Computed values

Cu8GaSiGe in Imm2 | DFT (LDA) (remark: doubtful: it includes the strain energy of another functional's geometry) | energy relative to the composition-weighted average of Cu8GaGe2 and Cu8GaSi2 in their Immm forms -0.223 meV per atom